DFT results

transition-state theory on RPBE with PBEsol's prefactor gives a single Ru adatom on Cu(100) with Mo in a quarter of its top layer (remark: not checked against measurements; the program warned about an electronic state; the added element's arrangement is assumed) a rate per path of hopping in the easiest direction (25 °C) of 2.3e-07 s⁻¹, a rate per path of hopping in the easiest direction (100 °C) of 0.0019 s⁻¹, a rate per path of hopping in the easiest direction (250 °C) of 58 s⁻¹ and a rate per path of hopping in the easiest direction (400 °C) of 18000 s⁻¹.